compound, symmetry, case, method, oxygen-17 hyperfine interaction tensor eigenvalue closest to zero [MHz], ¹⁷O HFC principal value A_ii (second largest in magnitude) [MHz], largest-magnitude principal value of the ¹⁷O hyperfine tensor [MHz], core-polarisation term of the isotropic ¹⁷O HFCC [MHz]
rutile TiO2, P42/mnm, "interstitial H next to interstitial H, charge 0, spin 1, about C1 symmetry, nucleus: O with 3 Ti at 1.87 to 2.03 Å, 5.85 Å from the atom with the most spin", HSE06, 0.25, 3.95, 4.92, -0.59
alpha-Al₂O₃, -, "aluminum vacancy defect, charge -2, spin 1/2, about C1 symmetry, nucleus: O with 4 Al at 1.84 to 1.98 Å, 2.62 Å from the atom with the most spin", HSE06, 2.27, 2.30, -9.08, 2.79